crystal	system	functional	remark	stable charge state at the a-La2O3 VBM [e]	stable charge state at the CBM of amorphous La2O3 [e]
near-interface oxygen vacancy in a-La2O3/a-HfO2	at a depth of 5.7 Å in amorphous La2O3 from interface 1, 4-fold coordinated by La	TASK	one site in one model; shallow levels aren't counted; the defect moves or rebonds away from this site; a nearby site is lower; a lower state of another sort isn't counted; includes a wider rearrangement of the stack; a charge that is stable in HSE06 wasn't tried in r2SCAN; a lower structure may be missing	2	-2
O vacancy with added F near the amorphous La2O3/amorphous SiO2 interface	z = 6.1 Å into amorphous La2O3, with z = 0 at interface 1	TASK	one site in one model; shallow levels aren't counted; includes a wider rearrangement of the stack	3	1